DFT results

Compound, Symmetry, System, Method, Remark, Result
bixbyite indium oxide, "Ia-3, no. 206", "V(In)-N(O) complex, charge +1, spin 1/2, on the In site with 6 O at a mean 2.19 Å, about C1 symmetry, nucleus: In with 6 O at 2.12 to 2.30 Å, 3.04 Å from the atom with the most spin", HSE06, this charge is never the stable one; the isotropic part lacks core polarization, smallest-magnitude principal component of the indium-115 hyperfine interaction 118 MHz; principal ¹¹⁵In hyperfine coupling constant of intermediate magnitude 118 MHz; ¹¹⁵In hyperfine A-tensor eigenvalue with the largest absolute value 135 MHz
B_Si near the SiO2/Si3N4 interface, -, "0.8 Å into the amorphous SiO2 from interface 2, at a site bonded to 1 N + 3 O, Fermi level at the VBM of amorphous Si3N4, against α-rhombohedral B and Si", r2SCAN, one site in one model; not checked against measurements, E_form(q = +1) 4.58 eV; E_form(q = 0) 3.10 eV; E_form(q = -1) 3.00 eV
"Ru-site Mg at the commensurate RuAl(110)/TiN(111) heterointerface, Ti-terminated on the TiN side", -, "minimum-energy site, areal solute density 1/1.64 nm⁻², commensurate 13:21 surface cells, θ = 11.3°, ε(TiN) = 1.7%, -1.2%", r2SCAN, "an idealized interface, with no sites tried inside the TiN", distance from the Mg solute to the nearest Al atom 2.69 Å; distance from the Mg solute to the nearest Ru atom 2.84 Å; Bader charge of the magnesium solute 1.57 e; V_Vor(Mg solute) 14.8 Å^3
"amorphous multicomponent oxide with In, Ga and Zn cations in a mole ratio of 1:1:2", -, "O atom (bonded to 2 In, 1 Ga and 1 Zn; to 1 In, 1 Ga and 1 Zn without the defect; 2.98 Å from the defect) at an O vacancy holding one H (charge -1; as H on metal; the missing O was bonded to 1 In, 1 Ga and 2 Zn; nearest metals In at 1.6 Å, Ga at 1.6 Å, Zn at 2.5 Å, Ga at 2.9 Å and Zn at 2.9 Å)", HSE06 on r²SCAN geometries, "such values missed their lab check; a learned potential made the glass; metals trap two of the electrons, and in HSE06 such forms are almost never as stable as charge +1", C_Q(¹⁷O) 1.76 MHz
amorphous indium zinc oxide with an atomic In:Zn ratio of 1:5, -, "Zn atom (bonded to 4 O; 3.93 Å from the defect) at an O vacancy holding two H (charge +2; as one H on metal and a hydroxyl; the missing O was bonded to 2 In and 2 Zn; nearest metals Zn at 1.9 Å, Zn at 1.9 Å, In at 2.6 Å, In at 2.9 Å and Zn at 3.3 Å)", r2SCAN, such values missed their lab check; a learned potential made the glass, ⁶⁷Zn quadrupole coupling C_Q (eQV_zz/h) -7.7 MHz; electric field gradient asymmetry parameter 0.89
ordered Mg0.5Zn0.5Se, "P-4m2, no. 115", "Rh(Zn) center, alloy with ordered site occupancies", r²SCAN+rVV10, the spin is unsure, "local magnetic moment on the Rh atom in charge state 0, within its PAW sphere 1.91 μ_B; local magnetic moment on the Rh atom in charge state -1, within its PAW sphere 1.44 μ_B"
"aqueous hydrolytic cleavage of the Si–Si bond of SiH3–SiH3 by water, a molecular cluster model of silicon", -, "neat H₂O, 4 added explicit H₂O, direct route other than the lowest-lying one located, no intermediate adduct", LC-ωPBE-D3(BJ)/SMD//B3LYP-D4, this method missed its lab check, Gibbs free energy of activation ΔG‡ at 25 °C for the greatest climb from the reactants or any previously reached minimum 143.7 kJ/mol
O vacancy in the near-interface region of Al-doped HfO2/SiO2 on Si(001), -, "0.8 Å into the amorphous SiO2 from interface 2, the first interface of SiO2 with HfO2, total charge 0, reaction: Si-Si + H2 → Si-H + H-Si", r2SCAN, one path at one site in one model; may include a change elsewhere in the stack; not checked against measurements, "Ea,fwd 2.64 eV; reverse reaction barrier 2.86 eV; total-energy change from initial to final state -0.23 eV"
Si dangling bond (backed by three O) with added Br near the interface of SiO2 on Si0.75Ge0.25(001) strained to Si, -, 3.6 Å from interface 2 on the amorphous SiO2 side, HSE06, "one site in one model; the site was built around H, so may be tight; a lower structure may be missing; not checked against measurements", "binding energy of Br relative to a free Br atom (positive if bound), charge state 0 before and after binding 4.19 eV; Eb vs. free Br atom (EF = EV of Si0.75Ge0.25, positive when bound) 4.19 eV; Br binding energy Eb (free-atom reference, positive if bound, EF at Si0.75Ge0.25 midgap) 4.19 eV; binding energy with respect to free atomic bromine for a Fermi level at the Si0.75Ge0.25 conduction-band edge (positive means favourable) 4.19 eV"
"hydroxylated hexagonal La2O3(0001), with 10.0 OH per nm²", -, "reaction O-H* + HfCp(NMe2)3 → O-Hf(C5H5)(NMe2)2* + HNMe2 (first ligand exchange), computational cell spanning 1.20 nm^2", rev-vdW-DF2//r²SCAN+rVV10, not checked against measurements; includes a rearrangement of the surface, binding energy of the reactant to the surface (negative if bound) -1.12 eV
a-InGaZnO4 cooled at a rate of 270 × 10¹² K/s, -, "O atom (of a hydroxyl; neighbours Zn at 2.05 Å (which has 4 O), In at 2.22 Å (5 O), In at 2.25 Å (6 O); H at 0.966 Å; 0.97 Å from the defect) at interstitial H (charge +1; as a hydroxyl; nearest metals Zn at 2.5 Å, In at 2.8 Å, In at 2.8 Å, Ga at 3.0 Å and In at 3.1 Å), broadening of 1 eV, energy axis shifted so the ZnO peak matches experiment", r²SCAN with a full core hole, not checked against measurements; a learned potential made the glass, O K-edge absorption cross section at the 1st of 2 peaks 1.29 Mb; O K-edge absorption cross section at the 2nd of 2 peaks 0.67 Mb
"hydrolysis of the silicon-oxygen (Si-O) bond of the SiO2 model cluster SiF3-OSiH3 in water, promoted by ethanoic acid", -, "3 additional explicit water molecules, 1 M etchant, associative mechanism", r²SCAN-D4/SMD//B3LYP-D4, "this method missed its lab check; no saddle was found, so a constrained structure stands in for it", "relative Gibbs energy of TS1 (Si-O formation, 25 °C, separated reactants taken as zero) 23.7 kJ/mol"
diffusion of the pair of substitutional Mg and a vacancy on Si sites in bulk MnP-type NiSi, -, -, PBEsol, not checked against measurements, diffusion barrier 1.40 eV
Ge-H bond oxidation by H2O2 in water (SiGe cluster model GeH(SiH3)F-H), -, "3 additional explicit water molecules, 1 M etchant, single-step oxidation, alternative to the lowest pathway found", LC-ωPBE-D3(BJ)/SMD//B3LYP-D4, this method missed its lab check; ωB97M-V's barriers for Ge and SiGe are far above those from measured etch rates, Gibbs free energy of activation ΔG‡ at 25 °C for the greatest climb from the reactants or any previously reached minimum 165.2 kJ/mol
YAl3N4, "Cm, no. 8", "Sr(Al) center, ordered alloy, Wyckoff position 2a, coordinated by 4 N at an average distance of 1.96 Å", r2SCAN, -, "shortest Sr–N bond length, q = 0 2.38 Å; off-center distance of the Sr dopant, charge state 0 0.14 Å; shortest Sr–N bond length, q = -1 2.40 Å; off-center distance of the Sr dopant, charge state -1 0.06 Å"
unsupported (-111) nanosheet comprising 6 cationic layers of m-HfO2 (P21/c), -, "bare slab, 2 In_Hf + 1 V_O per 44 Å² cell, In in the 2nd cation layer", r²SCAN+rVV10, not checked against measurements; includes a move of the O vacancy to the surface, "average bond-vector distortion on doping, cation layer 1 counted from the dopant side 0.82 Å; average bond-vector distortion on doping, cation layer 2 counted from the dopant side 0.37 Å; average bond-vector distortion on doping, cation layer 3 counted from the dopant side 0.15 Å; average bond-vector distortion on doping, cation layer 4 counted from the dopant side 0.07 Å; average bond-vector distortion on doping, cation layer 5 counted from the dopant side 0.04 Å; average bond-vector distortion on doping, cation layer 6 counted from the dopant side 0.03 Å"
TiN(001)/P4mm-PbZr0.5Ti0.5O3(001)/TiN(001) capacitor under short-circuit boundary conditions, -, "17 cation planes thick, ending in (Zr,Ti)O2, ordered alloy, rock-salt TiN strained to fit the film, abrupt single-domain model, planes counted from the interface that the polarization points away from", r²SCAN+rVV10, not checked against measurements; the electrode is strained by up to 5.5%, out-of-plane polar offset Δz(cation–anion) at cation plane 13 0.32 Å; out-of-plane polar offset Δz(cation–anion) at cation plane 14 0.42 Å; out-of-plane polar offset Δz(cation–anion) at cation plane 15 0.27 Å; out-of-plane polar offset Δz(cation–anion) at cation plane 16 0.38 Å; out-of-plane polar offset Δz(cation–anion) at cation plane 17 0.11 Å
amorphous In-Zn oxide (In:Zn = 2:1), -, "O atom (bonded to 2 In and 1 Zn; 2.90 Å from the defect) at interstitial H (charge -1; as a hydroxyl; nearest metals In at 2.4 Å, In at 2.5 Å, Zn at 2.6 Å, In at 2.7 Å and In at 2.8 Å)", HSE06 on r²SCAN geometries, "such values missed their lab check; a learned potential made the glass; it may ionize in a larger cell; metals trap two of the electrons, and in HSE06 such forms are almost never as stable as charge +1; includes a lasting rearrangement of the glass", C_Q(¹⁷O) 4.71 MHz
"amorphous multicomponent oxide with In, Ga and Zn cations in a mole ratio of 10:1:1", -, "Zn atom (bonded to 4 O; 3.80 Å from the defect) at an O vacancy holding one H (charge +1; as H on metal; the missing O was bonded to 3 In and 1 Ga; nearest metals Ga at 1.8 Å, In at 2.2 Å, In at 2.5 Å, In at 2.8 Å and In at 3.6 Å)", r2SCAN, such values missed their lab check; a learned potential made the glass; the structure isn't a minimum in HSE06, ⁶⁷Zn quadrupole coupling C_Q (eQV_zz/h) 26.8 MHz; electric field gradient asymmetry parameter 0.71
alpha-gallium oxide, "R-3c, no. 167", "Zn(i) center, charge state +2, free-carrier scattering neglected, defect concentration 1 × 10²⁰ cm⁻³", HSE06 (partly with r²SCAN force constants) + T-matrix and Boltzmann transport, the same calculation in r2SCAN missed its lab check on dopants that give free carriers; the defect's scattering is probably a little low, phonon thermal conductivity normal to the c-axis at room temperature 11.4 W m⁻¹ K⁻¹; lattice contribution to the thermal conductivity in the c direction at room temperature 12.7 W m⁻¹ K⁻¹
the reaction Rh(C2H4)2(acac)* → Rh(CH3C(O)CHC(CH2)O)(C2H4)2* + H* on Rh(211) precovered with 7.9 NH per nm², -, "1.78 nm² cell, acac: acetylacetonate", harmonic transition-state theory on RPBE//rev-vdW-DF2, "may be too fast, as any rise to the separated fragments isn't counted; the reactant is unbound in this method, so this means little", log10 of the forward rate constant in s⁻¹ at 200 °C -1.4; log10 of the forward rate constant in s⁻¹ at 300 °C 0.9; log10 of the forward rate constant in s⁻¹ at 400 °C 2.6
diamond (Fd-3m structure) in which antimony substitutes for 0.781% of the carbon atoms (1.4×10²¹ impurities per cubic centimeter), -, "neutral dopants arranged periodically, fixed undoped r2SCAN cell, without spin-orbit interaction", LAK on r²SCAN geometries, not checked against measurements, "root-mean-square matrix element for electron scattering by dopants, multiplied by the cell volume, at wavevector transfer 0.88 Å⁻¹ and 0.00 eV from the band edge 53 eV Å³"
polar orthorhombic Hf0.75Zr0.25O2 (space group 29) with cation-site Mg at 3.12% and compensating O vacancies on 1.56% of the O sublattice, -, "at zero stress, one Hf23Zr8MgO63 SQS realization, spatially uniform switching, roles of polar and spacer layers exchanged", r²SCAN+rVV10, not checked against measurements; another path to the same state is lower, switching barrier Eb 100.5 meV per formula unit
amorphous gallium zinc oxide with an atomic Ga:Zn ratio of 1:2, -, "O atom (bonded to 1 Ga and 3 Zn; 3.09 Å from the defect) at an O vacancy (charge 0; the missing O was bonded to 2 Ga and 1 Zn; nearest metals Zn at 1.5 Å, Ga at 1.9 Å, Ga at 2.4 Å, Ga at 2.9 Å and Zn at 3.2 Å)", r2SCAN, not checked against measurements; a learned potential made the glass; includes a lasting rearrangement of the glass; with the core hole its sign may differ, "O 1s XPS binding energy shift (initial-state approximation) referenced to the mean of all O sites in the defect-free film 0.34 eV; initial-state contribution to the O 1s binding energy shift, referenced to the same atom with no defect present -0.33 eV"
In3AlAs4, P-43m, "Nb on Al's site, an ordered alloy", HSE06, a charge may not be stable, highest thermodynamically stable charge state 2 e
α-cristobalite SiO2(101) with a single-silanol density of 4.9 nm⁻², -, "band of the bend of CH bonded to two C and Hf (mixed with the C-C stretch of CH bonded to two C and Hf; the highest in wavenumber of 5 such; 2 modes per cell) at the reacting site before the step O-Hf(C5H5)(OH)2* + H2O → O-Hf(OH)3* + CpH (earlier: HfCp(NMe2)3 binds at O-H and loses NMe2 as HNMe2, then H2O replaces the grafted group's NMe2 with OH, releasing HNMe2 (twice)), slab model with a cell area of 1.6 nm²", r²SCAN+rVV10, not checked against measurements, IIR per cell (E ⊥ surface) 1.0 km/mol
bare Ta(110) surface, -, "ordered monolayer of the thiol C12H23F3S (R-SH → RS* + ½ H2, R = 12,12,12-trifluorododecyl), surface density 3.72 molecules per nm², 2 in each cell", r²SCAN+rVV10 on rev-vdW-DF2 geometries, not checked against measurements, "ΔE_rxn per molecule (vs uncoated surface + gas, negative if favourable) -4.15 eV; bare-substrate work function 5.01 eV"
"amorphous multicomponent oxide with In, Ga and Zn cations in a mole ratio of 2:1:1", -, "O atom (bonded to 1 In and 2 Ga; to 2 In and 2 Ga without the defect; 2.60 Å from the defect) at an O vacancy holding two H (charge +2; as one H on metal and a hydroxyl; the missing O was bonded to 1 In, 2 Ga and 1 Zn; nearest metals Ga at 1.7 Å, Zn at 2.0 Å, In at 2.2 Å, Ga at 2.9 Å and In at 3.8 Å)", r2SCAN, such values missed their lab check; a learned potential made the glass, C_Q(¹⁷O) -4.37 MHz; electric field gradient asymmetry parameter 0.74
cubic diamond (carbon), -, "V(C)-B(C) complex, spin-polarized, total moment 1 μB at charge state -2 and 0 μB at charge state -3", HISS, the pair isn't bound at some charges; an unsure charge correction; this method missed its lab check, trap level Et − Ev (-2/-3) 5.62 eV; trap depth Ec − Et (-2/-3) 0.40 eV
"single W adatom on bare WC(0001), ending in W", -, -, r²SCAN+rVV10, -, "shortest adatom–W bond length at the global-minimum site 2.52 Å; height h at the preferred adsorption site, above the top atom of the clean surface 1.89 Å; net Bader charge at the lowest-energy adsorption site -0.18 e; magnitude of the adatom's Hirshfeld magnetic moment (spin only) at the lowest-energy site 0.00 μ_B"
SiO2 on biaxially strained Si0.5Ge0.5(001) (in-plane lattice constant of Si), -, "Si dangling bond (backed by two Si and one Ge, a centre of the Pb family) near the interface, 0.9 Å into the Si0.5Ge0.5 from interface 1, total charge 0, reaction: Si-H → H in one of that atom's back bonds", HSE06, one path at one site in one model; this method missed its lab check, "Ea,fwd 1.75 eV; reverse reaction barrier 0.10 eV; total-energy change from initial to final state 1.65 eV"
"beryllium- and germanium-codoped wurtzite GaN, with 25% and 25% of cation sites occupied, respectively", -, "relaxed lattice parameters and positions (zero stress), one Ga24Be12Ge12N48 SQS, no configurational averaging", r²SCAN+rVV10, -, effective number of nearest neighbors of Ga 3.9; average length of bonds to Ga 1.929 Å; effective number of nearest neighbors of Be 3.8; average length of bonds to Be 1.794 Å; effective number of nearest neighbors of Ge 3.9; average length of bonds to Ge 1.866 Å